Calculated properties

According to B3LYP, Ge7Si (space group #115) ((001) in-plane biaxial strain of -1.6%) (remark: doubtful: the k-mesh, or the interpolation on it, may be too coarse) has a computed VBM–CBM gap of 1.35 eV.